Calculated properties

Q: What does r2SCAN+rVV10 give for a freestanding ZrO<sub>2</sub> membrane with (011) faces and 8 cation layers, derived from the polar oIII polymorph (Pca2_1) (P ∥ c, 3 × (O → 2 F) per face, 38 Å² cell) (remark: not checked against measurements)?
A: The eff. coordination no., cation layer 7 from the positive-polarization side is 7.3.